Simulation summary

electron-impact cracking of WF4Cl2 gas to WF4Cl⁺ + Cl + 2e⁻ by PBE0-D3(BJ)//ωB97X-D3(BJ) (remark: not checked against measurements) -> thermochemical threshold energy at 0 K 11.77 eV
process e⁻ + MoF2(NH2) → MoF2⁻ + NH2 (DEA, gas phase) by ωB97M-V//ωB97X-D3(BJ) (remark: not checked against measurements; a ground state's spin is unsure) -> thermochemical threshold energy at 0 K 2.46 eV
the gas-phase ion-pair formation e⁻ + Hacnac → acnac⁺ (rearranged) + H⁻ + e⁻, parent molecule: 4-methylamino-3-penten-2-one, acnac: the neutral radical of the 4-methylamino-3-penten-2-onato ligand by r2SCAN-D4//ωB97X-D3(BJ) (remark: not checked against measurements) -> thermochemical threshold energy at 0 K 9.38 eV
electron-impact fragmentation of MoCl3Br2 gas into the cation MoCl3Br⁺ and the atomic anion Br⁻ by PBE0-D3(BJ)//ωB97X-D3(BJ) (remark: not checked against measurements) -> thermochemical threshold energy at 0 K 6.70 eV
electron-impact fragmentation of SbCl2Br gas into the cation SbClBr⁺ and the atomic anion Cl⁻ by ωB97M-V//ωB97X-D3(BJ) (remark: not checked against measurements) -> thermochemical threshold energy at 0 K 7.95 eV
electron-impact fragmentation of RhF(CO)2 gas into the cation Rh(CO)2⁺ and the atomic anion F⁻ by CCSD(T)//ωB97X-D3(BJ) (remark: not checked against measurements; a ground state's spin is unsure) -> thermochemical threshold energy at 0 K 8.93 eV
gas-phase dissociative ionization e⁻ + NEtMe → NEt⁺ (rearranged) + CH3 + 2 e⁻, parent molecule: ethylmethylaminyl radical by CCSD(T)//ωB97X-D3(BJ) (remark: not checked against measurements) -> thermochemical threshold energy at 0 K 10.04 eV
gas-phase DEA pathway from GeH2(OH) to the fragment anion OH⁻ and its neutral counterpart GeH2 by B2GP-PLYP-D3(BJ)//ωB97X-D3(BJ) (remark: not checked against measurements) -> thermochemical threshold energy at 0 K 1.45 eV
gas-phase ion-pair formation e⁻ + WCl5(OMe2) → WCl5⁻ + Me2O⁺ + e⁻ by r2SCAN-D4//ωB97X-D3(BJ) (remark: not checked against measurements) -> thermochemical threshold energy at 0 K 7.13 eV
gas-phase ion-pair formation e⁻ + SiH3(OMe) → SiH2(OMe)⁺ + H⁻ + e⁻ by PBE0-D3(BJ)//ωB97X-D3(BJ) (remark: not checked against measurements) -> thermochemical threshold energy at 0 K 10.25 eV
the gas-phase ion-pair formation e⁻ + SbO → Sb⁺ + O⁻ + e⁻ by B2GP-PLYP-D3(BJ)//ωB97X-D3(BJ) (remark: not checked against measurements; an atom's spin-orbit lowering may be too small) -> thermochemical threshold energy at 0 K 11.49 eV
the gas-phase dissociative ionization e⁻ + ZrMeF → ZrF + CH3⁺ + 2 e⁻ by ωB97M-V//ωB97X-D3(BJ) (remark: not checked against measurements; a ground state's spin is unsure) -> thermochemical threshold energy at 0 K 12.63 eV